DFT results

formula & space group & system & functional & remark & result \\
\hline
AuRbS$_{2}$O$_{8}$ & P$\bar{1}$ & - & DFT-PBEsol & - & calculated gap between filled and empty levels 1.981 eV \\
Ti3ZnN & Cmcm & C substituting for N, 1 in 6 & DFT-PBEsol & - & density of states within about 0.4 eV of the Fermi level 0.716 states/eV per atom \\
VCrMnGe (vanadium chromium manganese germanide) & F$\bar{4}$3m & (110) surface, 8.1 Å thick film & DFT (r2SCAN) & doubtful & density of states within about 0.2 eV of the Fermi level 0.524 states/eV per atom; spin polarisation near the Fermi level -1.63 %; largest spin moment on one atom 3.249 μB \\
Ti2PtCuAl2 & P-6m2 & (11-20) surface, 4.3 Å film & DFT-PBEsol & - & surface energy 1.91 J/m2 \\